Simulation summary

* Mn2SiGe in P21: SevenNet-0 (machine-learned potential) energy of formation -0.30 eV/atom